Calculated properties

Compound	Space group	Theory	Result
rhombohedral Rb2K2BeAs2	R-3m	PET-OMAD-S (machine-learned potential)	modulus of rigidity (Hill average) 5.49 GPa; aggregate Young's modulus Y (VRH) 14.72 GPa; stiffness matrix element C11 26.17 GPa; stiffness matrix element C12 10.32 GPa; stiffness matrix element C13 7.57 GPa; stiffness matrix element C33 36.58 GPa
monoclinic Ag2Zn8Ga	C2/m	PET-OMAD-S (machine-learned potential)	modulus of rigidity (Hill average) 16.69 GPa; aggregate Young's modulus Y (VRH) 47.09 GPa; Hill-averaged Poisson ratio 0.410; longitudinal sound velocity vl (polycrystalline) 3.639 km/s; polycrystalline shear wave velocity 1.419 km/s; Debye temperature ΘD from the average sound velocity 195.4 K
cubic RbVN2	Fd-3m	GGA-PBEsol	modulus of rigidity (Hill average) 37.14 GPa; aggregate Young's modulus Y (VRH) 100.2 GPa; stiffness matrix element C11 141.2 GPa; stiffness matrix element C12 95.83 GPa
tetragonal CdIn2SiAs4	I-42m	GGA-PBEsol	modulus of rigidity (Hill average) 29.00 GPa; aggregate Young's modulus Y (VRH) 75.09 GPa; stiffness matrix element C11 88.96 GPa; stiffness matrix element C12 46.82 GPa; stiffness matrix element C13 49.03 GPa; stiffness matrix element C33 81.50 GPa